Simulation summary

an intermediate of the gas-phase ligand exchange ScCp3 + AlCl3 → ScCp2Cl + AlCpCl2 (singlet state, old and new bonds both present) was studied in r²SCAN-D4//ωB97X-D3(BJ) (remark: not checked against measurements), where its ΔH(298 K) relative to separated reactants equals -154.0 kJ mol⁻¹.
aqueous [Co(C5H7O2)(H2O)4]²⁺ (octahedral, singlet, ligand bound by 2 carbonyl O; ligand, in any protonation state: acetylacetonate) was studied in ωB97M-V/SMD//B3LYP-D4 with no outer waters, where its Wiberg index for Co bonding to the carbonyl O of the ligand equals 0.47, its smallest Co–O(water) Wiberg bond index (WBI) equals 0.28 and its largest Co–water Wiberg bond order equals 0.34.
A gain peak (mostly the C-H stretch of CH3 bonded to N) in the infrared difference spectrum (after less before, reacting groups only, field normal to the surface, 20 cm-1 line width) of the step Ti(NMe2)4 → Ti(NMe2)3* + NMe2* on bare ruthenium (0001) substrate (A_cell = 1.0 nm²) was studied in r²SCAN+rVV10 (remark: such values missed their lab check in r2SCAN+rVV10; the product may have lower forms), where its ν̃_harm equals 3113 1/cm.
thermal ALD of ScSi on Sc/Si-terminated ScSi(010) (axes c < a < b) from Sc(Me-amd)3, then SiH2I2 (doses: 10 Pa for 2 s then 100 Pa for 10 s, with 5 s purges, Me-amd: N,N'-dimethylacetamidinate) was studied in a mean-field microkinetic model on optB88-vdW//rev-vdW-DF2 (worse than guessing on published processes) (remark: this model missed its lab check; the model has no silicide that is richer in Si; the model has no sink for the precursor's carbon, so any that stays limits growth; some by-products' volatility is assumed; no growth of ScSi, with solid C favoured; that may be false, as this functional puts deposition too far uphill), where its net per-cycle Sc growth at 200 °C equals 0.00 atoms/nm².